Q: What does MACE-MPA-0 (machine-learned potential) give for a gallium-for-cobalt substitution (GaCo) in MnRhCoSi [F-43m] (1/8 substitution)?
A: The substitution energy is 1.33 eV.

Task: estimate the DFT-HSE06 result for the Au3Sb2(0001) surface [P-3m1] (8.2 Å thin film) (remark: doubtful: it includes the strain energy of another functional's geometry).
Answer: specific surface energy 0.87 J/m2

Q: What does DFT-r2SCAN give for Hf substituting for Bi in SrBi2O6 [P-31m] (1 in 6) (remark: doubtful)?
A: The substitution energy is -5.99 eV.

Q: What does DFT-HSE06 give for Ni substituting for Zn (next to 6 La and 3 Mg) in MgLaZn [P31m] (1 in 9)?
A: The substitution energy is 0.27 eV.

Q: What does SevenNet-0 (machine-learned potential) give for Zr3TaAl2C2 [Cm]?
A: The polycrystalline transverse sound velocity is 2.702 km s⁻¹ and the Debye characteristic temperature from elastic data is 352.4 K.

Task: estimate the DSH result for Cr substituting for Mo in Na2MoO4 [Fddd] (1 in 4).
Answer: calculated maximum gap around the Fermi energy 7.208 eV and calculated occupied-unoccupied gap 7.208 eV
In the lab, undoped Na2MoO4 (Fd-3m) shows an optical gap of 4.57 eV (absorption edge from [F(R)hv]^2 plot, UV-Vis diffuse reflectance).

Task: estimate the DFT-HSE06 result for InAl2P2As [I-4m2].
Answer: E_f -0.56 eV/atom

Q: What does DFT-r2SCAN give for the Ti3Zn2Ga(110) surface [P4/mmm] (7.9 Å thin film)?
A: The average DOS within approximately ±0.2 eV of the Fermi level is 1.145 states/eV per atom.

Q: What does DFT-PBEsol give for CuAgZnBr4 [P222]?
A: The bulk modulus B is 22 GPa.

Task: estimate the DFT-PBEsol result for SrSiV2O8 [P-3].
Answer: atomic volume 13.3 Å³/atom

Task: estimate the HISS result for a (11-20) thin film of KCuCl2 (roughly 10 angstroms thick, using the ordered phase's crystallographic axes).
Answer: calculated min. direct gap 5.483 eV

Task: estimate the DFT-PBEsol result for VPt5Ni6 [Immm].
Answer: calculated electronic band gap 0.00 eV

Q: What does DFT-HSE06 give for the Pb5Se2Te3(100) surface [Immm] (6.7 Å thin film) (remark: doubtful: the cells may differ in a second way, such as a distortion that only some of them made, so their differences needn't come from the stated change)?
A: The ionisation energy is 4.84 eV.

Q: What does DFT-r2SCAN give for a neutral missing arsenic atom (VAs) (3-fold site) in Ba2MgAl2As4 [C2/m] (36 atoms per supercell, pure elements as reference)?
A: The E_form is 3.49 eV.

Task: estimate the DFT-HSE06 result for Mg7In2 [P-31m] (remark: doubtful).
Answer: average DOS within approximately ±0.2 eV of the Fermi level 0.256 states/eV per atom

Q: What does DFT-HSE06 give for Ru3Pt2Ag [Cm] (remark: doubtful: it includes the strain energy of another functional's geometry)?
A: The E_f is 0.21 eV/atom.

Q: What does DFT-HSE06 give for Zn6SSe5 [Pmm2]?
A: The calculated maximum gap around the Fermi energy is 2.421 eV and the calculated occupied-unoccupied gap is 2.421 eV.

Q: What does DFT-r2SCAN give for the Y2CoAg(110) surface [P4/mmm] (4.7 Å thin film)?
A: The average DOS within approximately ±0.2 eV of the Fermi level is 1.001 states/eV per atom, the spin polarization near the Fermi level is -18.41 % and the largest atomic spin magnetic moment is 1.316 μB.

Task: estimate the HISS result for the RbAgO2(100) surface [C2/c] (6.5 Å thin film) (remark: doubtful: it includes the strain energy of another functional's geometry).
Answer: specific surface energy 0.26 J/m2

Q: What does MACE-MPA-0 (machine-learned potential) give for the PdGeBi(001) surface [C2/m] (15.0 Å thin film)?
A: The specific surface energy is 0.52 J/m2.

Task: estimate the SevenNet-0 (machine-learned potential) result for Ba2AuP [R3m].
Answer: E_f -0.93 eV/atom

Task: estimate the RS-DDH result for Cd substituting for B in NaBTiO4 [I-4] (1 in 5) (remark: doubtful: the k-mesh, or the interpolation on it, may be too coarse).
Answer: calculated maximum gap around the Fermi energy 5.857 eV and calculated occupied-unoccupied gap 0.000 eV

Q: What does PET-OMat-S (machine-learned potential) give for MnFeSn4 [I422]?
A: The atomic volume is 19.4 Å³/atom.

Q: What does DFT-r2SCAN give for a sulfur-for-oxygen substitution (SO) (site 4 of 4) in Ti3GeO8 [P2] (1/32 substitution)?
A: The a-axis length is 4.572 Å, the length of lattice vector b is 5.539 Å, the length of lattice vector c is 4.870 Å, the mean distance between the dopant and its 3 nearest neighbours is 2.306 Å and the atomic volume change ΔΩ/Ω0 is 3.312 %.

Task: estimate the DFT-PBEsol result for the Ni2CuIn(100) surface [I-4m2] (5.6 Å thin film).
Answer: vacuum work function 4.63 eV

Task: estimate the DFT-PBEsol result for a lithium-for-gold substitution (LiAu) in AuInSn [P63mc] (1/8 substitution).
Answer: average DOS within approximately ±0.4 eV of the Fermi level 0.398 states/eV per atom

Task: estimate the DFT-PBEsol result for Mn2Fe3Pd3Ni2 [P4mm] (remark: not the ground state).
Answer: average DOS within approximately ±0.4 eV of the Fermi level 0.899 states/eV per atom, spin polarization near the Fermi level -46.14 % and largest atomic spin magnetic moment 3.700 μB

Q: What does mBEEF give for manganese tetraboride [Pnnm]?
A: The average DOS within approximately ±0.2 eV of the Fermi level is 0.103 states/eV per atom, the spin polarization near the Fermi level is -19.15 % and the largest atomic spin magnetic moment is 0.703 μB.

Task: estimate the SevenNet-0 (machine-learned potential) result for the NbV4W5(110) surface [P4/mmm] (4.4 Å thin film).
Answer: specific surface energy 3.36 J/m2

Task: estimate the HSE12s result for Au6Ag [P4/mmm].
Answer: average DOS within approximately ±0.4 eV of the Fermi level 0.204 states/eV per atom

Task: estimate the DFT-HSE06 result for a gallium-for-platinum substitution (GaPt) in platinum ditelluride [P-3m1] (1/9 substitution) (remark: doubtful: it includes the strain energy of another functional's geometry).
Answer: substitution energy 0.96 eV

Task: estimate the HISS result for the Ru3Ir2NiAl2(110) surface [P4/mmm] (9.6 Å thin film).
Answer: calculated electronic band gap 0.00 eV